r²SCAN ΔSCF on r²SCAN+rVV10 geometries gives a surface Ti atom (bonded to H and 8 Si, and to Si of the adsorbate; 0.1 Å above the adsorbate-free surface's top heavy atom; one of 3 alike) beside intact adsorbed Si2H6 on bare C54-TiSi2(001) (coverage 0.64 per nm²) (remark: its lab check passed, but had no case like this; the thin slab distorts; the surface is metastable, as it has a lower form; partly dissociated, with a bond stretched by over 18%; at best metastable, as a reacted form is lower) a Ti 2p3/2 binding energy shift relative to the substrate peak of 0.55 eV, an initial-state term of ΔEB(Ti 2p3/2) relative to the substrate line of 0.79 eV and a final-state contribution to the Ti 2p3/2 core-level shift relative to the substrate peak of -0.24 eV.

RPBE ΔSCF on r²SCAN+rVV10 geometries gives a surface Ti atom (bonded to 5 N, and to F of the adsorbate; 0.1 Å above the adsorbate-free surface's top heavy atom; one of 3 alike) beside reacted NF3 (split into N (on N and Ti) and 3 × F (on Ti)) on bare TiN(100) (coverage 0.86 per nm²) (remark: its lab check passed, but had no case like this; other products may be lower) a Ti 2p3/2 binding energy shift relative to the substrate peak of 0.86 eV.